Calculated properties

Compound	Symmetry	Case	Method	Remark	Result
Ga5Al3TeSe7	P3m1	-	r2SCAN+D3(BJ)	-	harmonic mean of the directional hole effective masses 0.279 m0
Ta2TiSi2C5	P3m1	P3m1-type order, 30% pairs of dissimilar atoms	PET-OMAD-S (machine-learned potential)	-	V/N 12 Å^3/atom
CoAg2Al2	R3m	spins ferromagnetic	PBEsol	-	heat of formation 0.0 eV per atom
V6Cu3Ag	Amm2	(100)-plane biaxial strain: -1%	SevenNet-0 (machine-learned potential)	doubtful: it relaxed to a cell whose proportions differ from the given one's by over 8%	strain energy 1.997 meV/atom; mean biaxial stress (tension positive) -2.409 GPa
Sn3Ge12C	P3m1	-	SCAN+rVV10	-	calculated energy gap 0.0 eV
IrNi7	Fm-3m	uniaxial strain ε = +1.5% along [001]	PBEsol+DMFT	-	largest long-lived d-shell local moment in the paramagnetic state 0.465 Bohr magnetons; max. instantaneous d moment 1.050 Bohr magnetons; effective mass enhancement 1.972
Ga4NP2As	Pmm2	-	PBEsol	-	V/N 18 Å^3/atom
TlCuF3	Pm-3m	-	PBEsol	-	magnetization M 0.0 μ_B/atom
Tl2WBr6	Fm-3m	(111)-plane biaxial strain: -3%	LDA	-	N(E) within ~0.2 eV of EF 1.008 states/eV per atom
Ho2CN2O2	P-3m1	external pressure of 5 GPa	PBEsol	-	relative volume variation -3.600 %
CuAsO4	C2/m	-	sX-LDA	-	calculated energy gap 2.3 eV
InGaAl3Sb5	R3m	R3m order with 21% unlike pairs	sX-LDA	-	calculated energy gap 0.4 eV
ZnGeO3	R32	-	r2SCAN	-	arithmetic mean of the Voigt and Reuss shear moduli 79.08 GPa; modulus of elasticity (Hill average) 210.9 GPa; stiffness matrix element C11 340.0 GPa; stiffness matrix element C12 192.1 GPa; stiffness matrix element C13 119.1 GPa
TiPdNi4	F-43m	-	LDA	-	N(E) within ~0.2 eV of EF 1.080 states/eV per atom
Ti2BiSb3	Fmm2	-	r2SCAN	-	a-axis lattice constant 5.838 angstrom; b-axis length 9.643 angstrom; lattice constant c 9.528 angstrom; crystal density 8.297 g/cm^3; average distance from each atom to its closest neighbor 2.929 angstrom
Be2Pb3S3Se2	Imm2	-	PBEsol	-	heat of formation -0.3 eV per atom